Simulation summary

## Cs8MoAs14O4 (C2)
r²SCAN+rVV10 results
B0: 12 GPa

## Cu2NaO4 (I4_1/a)
r2SCAN results
theoretical density: 4.54 g/cm^3
formation energy ΔEcp relative to the most competing phases: 131 meV atom⁻¹
E_coh per atom: 3.65 eV atom⁻¹
DOS at EF: 0.51 per eV per atom

## GdRuO4 (P-1)
r2SCAN results
remark: not an altermagnet
degree of spin polarisation of a current flowing in the best direction: 0.00 %
largest altermagnetic band splitting: 0.00 eV
average altermagnetic spin splitting: 0.000 eV

## Mo12CoZn7Cd4O48 (C2)
r²SCAN+U results
modulus of rigidity: 3 GPa
Young's modulus: 7 GPa

## Cs2KLi2I5 (C2/m)
HSE06 results
computed min. direct gap: 4.82 eV
computed band-gap energy (incl. SOC): 4.52 eV

## Ir3BSb (P2_1/m)
r²SCAN+rVV10 results
theoretical density: 15.99 g/cm^3
formation energy ΔEcp relative to the most competing phases: 186 meV atom⁻¹
E_coh per atom: 6.43 eV atom⁻¹
DOS at EF: 0.64 per eV per atom

## TiCrPt2O6 (Pm)
r²SCAN+U results
largest atom-resolved magnetic moment: 2.41 μ_B
Js: 0.00 T
Fermi-level spin polarization magnitude: 38 %
magnetic energy difference ΔE = E_other − EFM (lowest-energy other order): -28 meV per magnetic atom

## Ge3Sb4 (R-3m)
r²SCAN+rVV10 results
heat of formation: 0.09 eV atom⁻¹